At the DFT (r2SCAN) level, stannite-type ZnCu2SiTe4 (biaxial ε_∥ = +2.4%, (100) plane) shows a lowest zone-center optical phonon frequency (negative if imaginary) of 58.50 cm-1.